{"compound": "CoI2", "system": "sheet, on the lattice of FeI2", "method": "HSE06", "remark": "doubtful: the run may have ended in a false, metastable or unconverged electronic or spin state", "net moment [μB per atom]": 0.3}
{"compound": "ZnNiMn2", "space_group": "P4/mmm", "system": "+2% uniaxial strain along [100]", "method": "PBE", "net moment [μB per atom]": 1.9}
{"compound": "FeCo2Ni", "space_group": "Pmmm", "method": "PBEsol", "net moment [μB per atom]": 1.6}
{"compound": "half-Heusler BiPtDy", "method": "revPBE", "remark": "not the ground state", "net moment [μB per atom]": 1.6}